Calculated properties

ordered Hf₀.₅Zr₀.₅O₂ in No. 7, gallium-tantalum pair (Ga_Hf–Ta_Hf), ordered alloy
functional: PBE0
pair binding energy (> 0 is attractive) for Ga_Hf× + Ta_Hf• → (Ga_Hf-Ta_Hf)•: 0.21 eV
pair binding energy (> 0 is attractive) for Ga_Hf′ + Ta_Hf• → (Ga_Hf-Ta_Hf)×: 0.35 eV
pair binding energy (> 0 is attractive) for Ga_Hf′ + Ta_Hf× → (Ga_Hf-Ta_Hf)′: 0.07 eV
pair binding energy (> 0 is attractive) for Ga_Hf′ + Ta_Hf′ → (Ga_Hf-Ta_Hf)′′: 0.04 eV

ferroelectric orthorhombic hafnia, silicon-vacancy pair (Si_Hf–V_O)
functional: HSE06 hybrid DFT
pair binding energy (> 0 is attractive) for Si_Hf′′ + V_O′′ → (Si_Hf-V_O)′′′′: 1.33 eV